## Pt2AuZn7(11-20) surface (#156), 4.3 Å thin film
vdW-DF3-opt1 results
remark: doubtful
electronic density of states near the Fermi level (within about 0.2 eV): 0.351 states/eV per atom

## scheelite-type lutetium vanadate
DD-r²SCANH results
calculated band-gap energy: 5.0 eV
experiment: LuVO4 (I41/amd): band gap = 3.8 eV (single crystal)

## α-TiCu4(100) surface, 5.8 Å thin film
DFT (LDA) results
work function Φ: 4.8 eV

## zinc-blende lithium chloride(110) surface, 3.8 Å thin film
SCAN+rVV10 results
surface energy: 0.3 J/m^2

## CaAu3Al7 (#167), neutral Al vacancy (9-fold site), 44-atom supercell, referenced to the pure elements
SG4 results
remark: doubtful: it includes the strain energy of another functional's geometry
defect formation enthalpy ΔH_f: 2.3 eV

## VNiGe(010) surface (#11), 12.1 Å thin film
N12 results
remark: doubtful: it includes the strain energy of another functional's geometry
surface energy: 2.2 J/m^2

## Sr6ZnBi2 (P-62m), (10-10) surface, 22.9 Å film
DFT (LDA) results
calculated band-gap energy: 0.0 eV

## RuNiGaAl (#47)
DFT (LDA) results
electronic density of states near the Fermi level (within about 0.4 eV): 0.336 states/eV per atom